Simulation summary

| crystal | functional | remark | result |
|---|---|---|---|
| P42/nmc HfO2(001) on I4/mmm SnF4(001) | r2SCAN+rVV10 with HSE06 band edges | - | VBM of HfO$_{2}$ relative to SnF$_{4}$ 1.79 eV; CBM of HfO$_{2}$ relative to SnF$_{4}$ 2.55 eV |
| film of orthorhombic BiInO$_{3}$(010) on orthorhombic LaYO$_{3}$(100) | r2SCAN+rVV10 with HSE06 band edges | - | VBM of BiInO$_{3}$ relative to LaYO$_{3}$ 0.56 eV |
| film of hexagonal Ba$_{4}$Ta$_{2}$O$_{9}$(10$\bar{1}$2) on tetragonal ZrSiO$_{4}$(100) | r2SCAN+rVV10 with HSE06 band edges | - | VBM of Ba$_{4}$Ta$_{2}$O$_{9}$ relative to ZrSiO$_{4}$ 2.07 eV; CBM of Ba$_{4}$Ta$_{2}$O$_{9}$ relative to ZrSiO$_{4}$ 1.18 eV |
| F-43m ZnSe(100) on P21/c ZnAs2(100) | r2SCAN+rVV10 with HSE06 band edges | - | VBM of ZnSe relative to ZnAs$_{2}$ -0.50 eV; CBM of ZnSe relative to ZnAs$_{2}$ 0.96 eV |
| film of cubic GaSb(100) on tetragonal ZnSnAs$_{2}$(100), fit 3 | HSE | not checked against measurements | VBM of GaSb relative to ZnSnAs$_{2}$ 0.36 eV; CBM of GaSb relative to ZnSnAs$_{2}$ 0.35 eV |
| film of rhombohedral TiNb$_{3}$O$_{6}$(10$\bar{1}$1) on trigonal HfSe$_{2}$(0001) | r2SCAN+rVV10 with HSE06 band edges | - | VBM of TiNb$_{3}$O$_{6}$ relative to HfSe$_{2}$ 0.38 eV; CBM of TiNb$_{3}$O$_{6}$ relative to HfSe$_{2}$ 0.73 eV |
| Fm-3m GeTe(110) on I-42d CuAlS2(110) | r2SCAN+rVV10 with HSE06 band edges | - | VBM of GeTe relative to CuAlS$_{2}$ 1.24 eV; CBM of GeTe relative to CuAlS$_{2}$ -1.61 eV |
| I-42d ZnSnP2(100) on F-43m GaP(100), fit 2 | HSE | not checked against measurements | VBM of ZnSnP$_{2}$ relative to GaP 0.15 eV; CBM of ZnSnP$_{2}$ relative to GaP -0.35 eV |
| film of tetragonal ZnGeAs$_{2}$(110) on tetragonal Si$_{3}$Ge(112) [diamond structure (110)] | r2SCAN+rVV10 with HSE06 band edges | not checked against measurements | VBM of ZnGeAs$_{2}$ relative to Si$_{3}$Ge -0.01 eV; CBM of ZnGeAs$_{2}$ relative to Si$_{3}$Ge 0.19 eV |
| film of cubic Cu$_{3}$VS$_{4}$(110) on tetragonal InGaSb$_{2}$(100) [zincblende (110)] | r2SCAN+rVV10 with HSE06 band edges | - | VBM of Cu$_{3}$VS$_{4}$ relative to InGaSb$_{2}$ -1.01 eV; CBM of Cu$_{3}$VS$_{4}$ relative to InGaSb$_{2}$ 0.88 eV |
| film of cubic GaSb(110) on tetragonal AgGaTe$_{2}$(110) | HSE | not checked against measurements | VBM of GaSb relative to AgGaTe$_{2}$ 0.52 eV; CBM of GaSb relative to AgGaTe$_{2}$ 0.10 eV |
| film of orthorhombic SnWO$_{4}$(010) on hexagonal WSe$_{2}$(0001) | r2SCAN+rVV10 with HSE06 band edges | - | VBM of SnWO$_{4}$ relative to WSe$_{2}$ -0.36 eV; CBM of SnWO$_{4}$ relative to WSe$_{2}$ 0.00 eV |